{"formula": "cubic CoAl (cobalt aluminide)", "sg": "Pm-3m, No. 221", "case": "(111) biaxial tension, equal in-plane strains, zero out-of-plane normal stress", "xc": "RPBE", "mean in-plane true stress (at 24% biaxial strain) [GPa]": 29.6}
{"formula": "WC", "sg": "P-6m2", "case": "WC-type structure, in biaxial tension in (11-20), equal strains in the plane, free along its normal", "xc": "RPBE", "remark": "past the first instability in r2SCAN", "mean in-plane true stress (at 12% biaxial strain) [GPa]": 60.9, "mean in-plane true stress (at 14% biaxial strain) [GPa]": 62.3, "mean in-plane true stress (at 14.5% biaxial strain) [GPa]": 62.2, "mean in-plane true stress (at 15% biaxial strain) [GPa]": 61.8, "mean in-plane true stress (at 16% biaxial strain) [GPa]": 59.8}